Formula, Space group, Case, Functional, Remark, Result
BaCuAgO2, No. 15, -, PBEsol+D3(BJ), -, mean electron mass 0.50 m_e
cubic double perovskite strontium gallium tantalate, -, "neutral strontium vacancy, 40-atom cell, from the pure elements", r2SCAN+D3(BJ), -, defect formation energy 9.9 eV
Y2CoAl4Ge2, No. 139, "(001) face, 9.7 Å film", DFT-PBEsol, -, surface energy 1.1 J/m2
Hf2Pt2GaBi, I-42d, -, WC, -, hole mass (harmonic mean over directions) 0.379 m_e
NbInS2, P-6m2, "(11-20) surface, 6.6 Å film", HSE12s, -, density of states within about 0.2 eV of the Fermi level 0.280 states/eV per atom
FeAlGe, No. 131, "iron-site copper, 1 in 8", MACE-MPA-0 (machine-learned potential), doubtful, substitution energy 0.5 eV
Ru2Co, P-6m2, "(11-20) surface, 7.9 Å film", DFT (r2SCAN), -, density of states within about 0.2 eV of the Fermi level 1.046 states/eV per atom; spin polarisation near the Fermi level -3.86 %; largest spin moment on one atom 2.110 μB
Ba4AsBr5, No. 71, -, r2SCAN+rVV10, -, volume 40 Å³/atom